Simulation summary

Calculations on interstitial hydrogen close to the interface between Si3N4 and GaN(1-100) (d = 2.2 Å from interface 2 into GaN, 1 N bond(s) for q = +1, 3 Ga bond(s) for q = -1) with HISS (remark: one site in one model; shallow levels aren't counted; its rebonding leaves an atom further out short of a bond) yield an equilibrium charge state with EF = E_VBM of GaN of 1 e and a stable charge state at the CBM of GaN of -1 e.
Calculations on the Ga_Si defect near the interface of SiO2 with the polar faces of GaN (1.3 Å into amorphous SiO2 from interface 2 (N face, (000-1), of GaN), site bonded to 1 N + 3 O) with HSE (remark: one site in one model; shallow levels aren't counted) yield an equilibrium charge state with EF = E_VBM of GaN of 1 e and a stable charge state at the CBM of GaN of -1 e.
Calculations on missing O atom near the interface of an Al2SiO5 film on GaN(0001) (a-Al2SiO5/GaN(0001) (Ga face) interface 1, site in the a-Al2SiO5 0.8 Å from the interface, 2 Al + 1 Ga neighbours) with TASK (remark: one site in one model; shallow levels aren't counted; a lower structure may be missing) yield an equilibrium charge state with EF = E_VBM of GaN of 2 e and a stable charge state at the CBM of GaN of 0.00 e.